According to optB88-vdW, a sheet of CoCrS2Br2 has a density of electronic states g(E) within roughly 0.2 eV on either side of the Fermi level of 0.239 states/eV per atom, a spin polarization around the Fermi energy of 28.25 % and a highest spin moment of any atom of 2.947 μB.
According to PW91, TiTaSiGe [No. 47] (+2% uniaxial strain along [100]) has a density of electronic states g(E) within roughly 0.2 eV on either side of the Fermi level of 0.497 states/eV per atom.
At the GGA-PBEsol level, ReSb4 [No. 2] (+0.5% biaxial strain in the (100) plane) shows a density of electronic states g(E) within roughly 0.2 eV on either side of the Fermi level of 0.362 states/eV per atom, a strain-induced change in total energy of 0.650 meV atom⁻¹ and an average of the two in-plane principal stresses (tension taken as positive) of 0.772 GPa.
At the GGA-PBE level, NbTi3C4 [No. 47] (+1.2% biaxial strain in the (001) plane) (remark: doubtful: the k-mesh, or the interpolation on it, may be too coarse) shows a density of electronic states g(E) within roughly 0.2 eV on either side of the Fermi level of 0.248 states/eV per atom.
At the PBEsol+SOC level, WMoPdSi3 [Amm2] shows a density of electronic states g(E) within roughly 0.2 eV on either side of the Fermi level of 0.749 states/eV per atom.
At the DFT-LDA level, CrTaS2Se2 [P3m1] (-0.75% biaxial strain in the (0001) plane) shows a density of electronic states g(E) within roughly 0.2 eV on either side of the Fermi level of 0.496 states/eV per atom.
According to PBEsol+SOC, ZrNbNi2 [No. 6] (-3.6% uniaxial strain along [010]) has a density of electronic states g(E) within roughly 0.2 eV on either side of the Fermi level of 1.099 states/eV per atom and a Fermi velocity averaged over the Fermi surface of 2.139 10⁵ m/s.
At the PBE+D3(BJ) level, Bi2Te3-type indium sesquitelluride (on the lattice of Sb2Te3) shows a density of electronic states g(E) within roughly 0.2 eV on either side of the Fermi level of 0.330 states/eV per atom.